First-principles data

Within DFT-PBEsol, Al8Cu4Np [#139] is found to have a PBEsol band gap excluding f states (at the Hubbard-I valence) of 0.0 eV.